Calculated properties

amorphous HfO2 with 6.7×10¹⁴ F atoms/cm², reaction Hf* + 4 F* + 3 HCOOH(g) → Hf vacancy + HfF(HCOO)3(g) + 3 HF(g) at a top Hf atom (originally bonded to 5 F and 1 O), cell area 1.19 nm²
functional: HSE06-D3(BJ)//r²SCAN+rVV10
remark: r2SCAN+rVV10 missed its lab check on which materials etch; one patch of a glass that a learned potential made; the surface is metastable, as it has a lower form
overall reaction energy, normalised to the number of atoms removed: 4.46 eV

β-ZrF4(100) decorated with a single ZrF4 unit, reaction Zr* + 4 F* + 2 CH4(g) → ZrF2(CH3)2(g) + 2 HF(g) at the added Zr atom (originally bonded to 6 F), cell area 1.54 nm²
functional: HSE06-D3(BJ)//r²SCAN+rVV10
remark: r2SCAN+rVV10 missed its lab check on which materials etch
overall reaction energy, normalised to the number of atoms removed: 6.26 eV

periodic bulk crystal of In2O3 in Ia-3, etch reaction 1/2 In2O3(s) + 3 HCl(g) + TMEDA(g) → InCl3(TMEDA)(g) + 1.5 H2O(g) (TMEDA = tetramethylethylenediamine)
functional: HSE06-D3(BJ)//r²SCAN+rVV10
remark: only r2SCAN+rVV10 has a lab check's verdict; the last uptake includes an O atom's return to its site
overall reaction energy, normalised to the number of atoms removed: -2.17 eV

periodic bulk crystal of SnF4 in I4/mmm, etch reaction SnF4(s) + 2 pyridine(g) → SnF4(py)2(g) (py = pyridine)
functional: r²SCAN+rVV10
overall reaction energy, normalised to the number of atoms removed: -0.64 eV

LaF3(0001) surface, reaction La* + 3 F* + 2 SiBr4(g) → La vacancy + LaFBr2(g) + 2 SiFBr3(g) at a top La atom (originally bonded to 9 F), cell area 1.33 nm²
functional: HSE06-D3(BJ)//r²SCAN+rVV10
remark: r2SCAN+rVV10 missed its lab check on which materials etch
overall reaction energy, normalised to the number of atoms removed: 4.83 eV

clean β-Ga2O3(010), reaction Ga* + 3 HCl(g) + 2 CO(g) → Ga vacancy holding 3 H + GaCl3(CO)2(g) at a top Ga atom (originally bonded to 3 O), cell area 1.37 nm²
functional: r²SCAN+rVV10
remark: not checked against measurements; the surface is metastable, as it has a lower form
overall reaction energy, normalised to the number of atoms removed: -4.53 eV

non-crystalline HfF4, reaction Hf* + 4 F* + 2 C2H6(g) → Hf vacancy + HfF2(C2H5)2(g) + 2 HF(g) at a top Hf atom (originally bonded to 6 F), cell area 1.39 nm²
functional: rev-vdW-DF2//r²SCAN+rVV10
remark: r2SCAN+rVV10 missed its lab check on which materials etch; one site of one small amorphous model
overall reaction energy, normalised to the number of atoms removed: 6.94 eV

β-ZrF4(100) decorated with a single ZrF4 unit, reaction Zr* + 4 F* + 2 Ga(NMe2)3(g) → ZrF2(NMe2)2(g) + 2 GaF(NMe2)2(g) at the added Zr atom (originally bonded to 6 F), cell area 1.54 nm²
functional: HSE06-D3(BJ)//r²SCAN+rVV10
remark: r2SCAN+rVV10 missed its lab check on which materials etch
overall reaction energy, normalised to the number of atoms removed: 2.45 eV

CdF2(111) surface, reaction Cd* + 2 F* + 2 Al(CH3)3(g) → Cd vacancy + Cd(CH3)2(g) + 2 AlF(CH3)2(g) at a top Cd atom (originally bonded to 7 F), cell area 1.50 nm²
functional: r²SCAN+rVV10
remark: this method missed its lab check on which materials etch
overall reaction energy, normalised to the number of atoms removed: 1.94 eV

GaF3(01-12) with one added GaF3 unit, reaction Ga* + 3 F* + SiCl4(g) → GaF2Cl(g) + SiFCl3(g) at the added Ga atom (originally bonded to 6 F), cell area 2.01 nm²
functional: HSE06-D3(BJ)//r²SCAN+rVV10
remark: r2SCAN+rVV10 missed its lab check on which materials etch
overall reaction energy, normalised to the number of atoms removed: 1.58 eV

surface-fluorinated α-Al2O3(0001), 10.2 F nm⁻², reaction Al* + 3 F* + 3 C2H6(g) → Al vacancy + Al(C2H5)3(g) + 3 HF(g) at a top Al atom (originally bonded to 3 F and 3 O), rebuilt surface geometry, in-plane cell area 1.37 nm²
functional: RPBE//r²SCAN+rVV10
remark: r2SCAN+rVV10 missed its lab check on which materials etch; the starting site has a lower form; the surface has many rebuilt forms, and lower ones may exist
overall reaction energy, normalised to the number of atoms removed: 8.84 eV

fivefold site of ScF3(100), reaction Sc* + 3 F* + 2 Si(CH3)3(OCH3)(g) → Sc vacancy + ScF(OCH3)2(g) + 2 SiF(CH3)3(g) at a top Sc atom (originally bonded to 5 F), cell area 1.62 nm²
functional: rev-vdW-DF2//r²SCAN+rVV10
remark: r2SCAN+rVV10 missed its lab check on which materials etch; the vacancy's form may be peculiar to r2SCAN+rVV10
overall reaction energy, normalised to the number of atoms removed: 5.02 eV

periodic bulk crystal of FeCl2 in C2/m, etch reaction FeCl2(s) + H2(g) → FeHCl(g) + HCl(g)
functional: r²SCAN+rVV10
overall reaction energy, normalised to the number of atoms removed: 3.93 eV

fluorinated bixbyite Y2O3(111), with 3.1 F per nm², reaction Y* + 3 F* + CH4(g) → Y vacancy + YF2(CH3)(g) + HF(g) at a top Y atom (originally bonded to 3 O and 3 F), 1.94 nm² cell
functional: rev-vdW-DF2//r²SCAN+rVV10
remark: r2SCAN+rVV10 missed its lab check on which materials etch
overall reaction energy, normalised to the number of atoms removed: 10.54 eV

fluorinated m-HfO2(-111), F areal density 18.3 × 10¹⁴ cm⁻², reaction Hf* + 4 F* + 3 C2H6(g) → Hf vacancy + HfF(C2H5)3(g) + 3 HF(g) at a top Hf atom (originally bonded to already come out onto the surface, 6.3 Å from its site, and has 6 F), rebuilt surface geometry, in-plane cell area 1.31 nm²
functional: ωB97M-V//r²SCAN+rVV10
remark: r2SCAN+rVV10 missed its lab check on which materials etch; the surface has many rebuilt forms, and lower ones may exist; the surface is metastable, as it has a lower form
overall reaction energy, normalised to the number of atoms removed: 10.26 eV

MgF2(110), reaction Mg* + 2 F* + HNMe2(g) → Mg vacancy + MgF(NMe2)(g) + HF(g) at a top Mg atom (originally bonded to 5 F), 1.58 nm² cell
functional: RPBE//r²SCAN+rVV10
remark: r2SCAN+rVV10 missed its lab check on which materials etch
overall reaction energy, normalised to the number of atoms removed: 5.80 eV